First-principles data

Task: estimate the HISS result for the N-vacancy pair (N_O–V_O) in bixbyite indium oxide in #206 (M_tot = 1 μ_B at q = +2, M_tot = 0 μ_B at q = +1, metastable state at q = +2) (remark: one charge is never the lowest (negative U); such barriers missed their lab check, and real ones can be far lower).
Answer: classical capture barrier from the configuration-coordinate curves (electron capture at charge +2) 0.12 eV and Marcus capture barrier (electron capture at charge +2) 0.14 eV

Q: What does HISS give for C on O's site next to interstitial H in β-Ga2O3 in C2/m (on the O site with 3 Ga neighbours at a mean 1.91 Å, net spin 1 μB at charge +2 and 0 μB at charge +1, in a metastable form at charge +1) (remark: it has rearranged away from the named sites; one charge is never the lowest (negative U); the host also self-traps holes; such barriers missed their lab check, and real ones can be far lower)?
A: The classical capture barrier from the configuration-coordinate curves (hole capture at charge +1) is 0.36 eV and the Marcus capture barrier (hole capture at charge +1) is 0.06 eV.

Q: What does HSE06 give for a substitutional Ru impurity at the Ti site in rutile titanium dioxide (M_tot = 3 μ_B at q = +1, M_tot = 2 μ_B at q = 0, metastable state at q = +1) (remark: depends on the cell's size; from an extrapolated curve; such barriers missed their lab check, and real ones can be far lower)?
A: The classical capture barrier from the configuration-coordinate curves (electron capture at charge +1) is 0.30 eV.

Q: What does HSE06 give for a substitutional Cl impurity at the Te site in zinc telluride (ZnTe) in #216 (spin magnetic moments of 1 and 0 μB in charge states 0 and -1, respectively) (remark: one charge is never the lowest (negative U); one vibration describes it poorly; such barriers missed their lab check, and real ones can be far lower)?
A: The classical capture barrier from the configuration-coordinate curves (electron capture at charge 0) is 0.20 eV and the classical capture barrier from the configuration-coordinate curves (hole capture at charge -1) is 0.98 eV.